Simulation summary

- Hf<sub>3</sub>O<sub>9</sub>Pb<sub>2</sub>Sn in P-3m1, No. 164: r2SCAN mean electron effective mass 0.29 electron masses
- palladous bromide (PdBr<sub>2</sub>) in C2/c, No. 15: GLLB-SC mean electron effective mass 0.61 electron masses
- Hf2SnSiO8 in Cmm2, +1.5% biaxial strain in the (010) plane, other dimensions held: mBJ mean electron effective mass 0.55 electron masses
- K<sub>3</sub>Nb<sub>2</sub>O<sub>9</sub>Ta in P4mm, No. 99: PBEsol mean electron effective mass 0.40 electron masses
- ordered Mg<sub>0.5</sub>Cd<sub>0.5</sub>Ga<sub>2</sub>O<sub>4</sub> in F-43m, No. 216, +1% strain applied along the [110] axis: AM05 mean electron effective mass 0.24 electron masses
- ordered Hf<sub>0.75</sub>Zr<sub>0.25</sub>O<sub>2</sub> in Amm2, No. 38, +0.8% strain applied along the [100] axis: r2SCAN+rVV10 mean electron effective mass 0.90 electron masses
- ordered Hf<sub>0.25</sub>Zr<sub>0.75</sub>O<sub>2</sub> in P-4m2, No. 115, -2.4% biaxial strain parallel to (001), zero out-of-plane strain: PBEsol+SOC mean electron effective mass 0.83 electron masses
- hafnium germanate (HfGeO<sub>4</sub>) in R-3m, No. 166, with the lattice vectors of HfZrO<sub>4</sub>: PBE mean electron effective mass 0.29 electron masses
- ordered W<sub>0.5</sub>Mo<sub>0.5</sub>Te<sub>2</sub> in C2/m, No. 12, uniaxial [010] strain of +1.5%, laterally clamped: rev-vdW-DF2 (remark: doubtful) mean electron effective mass 0.50 electron masses
- HfO<sub>9</sub>Pb<sub>3</sub>Ti<sub>2</sub> in Cmmm, No. 65, under an applied pressure of 4 GPa: optB88-vdW (remark: doubtful) mean electron effective mass 0.72 electron masses
- B2 thallium monobromide: LDA (remark: doubtful) mean electron effective mass 0.15 electron masses [observed: electron mass 0.52 m_e (polaron mass, cyclotron resonance)]
- ordered Cd<sub>0.25</sub>Zn<sub>0.75</sub>S<sub>0.75</sub>Se<sub>0.25</sub> in R3m, No. 160: PBE+D3 mean electron effective mass 0.15 electron masses
- GeN<sub>2</sub>OSi in Cm, No. 8, uniaxial [100] strain of -3%, laterally clamped: PBE+D3 mean electron effective mass 0.46 electron masses
- rutile-type calcium dibromide, uniaxial [110] strain of +2%, laterally clamped: PBEsol mean electron effective mass 0.64 electron masses
- ordered Ge<sub>0.75</sub>Si<sub>0.25</sub>O<sub>2</sub> in C2/m, No. 12, uniaxial [001] strain of +2%, laterally clamped: PBE mean electron effective mass 0.25 electron masses
- AlGaS<sub>3</sub> in Cm, No. 8: PBE+D3(BJ) mean electron effective mass 0.57 electron masses